We ran HSE on a sheet of SnSiSSe3 (remark: doubtful) and found that its valence band maximum below the vacuum level is 6.10 eV. We ran MS2 on a sheet of GeCrTe3 and found that its valence band maximum below the vacuum level is 5.03 eV. When a sheet of VReS4 is calculated with GGA-PBEsol, the valence band maximum below the vacuum level is 5.72 eV. When a two-dimensional crystal of Hg1 Se1 Sn1 Te1 is calculated with r²SCAN (remark: doubtful), the valence band maximum below the vacuum level is 5.03 eV.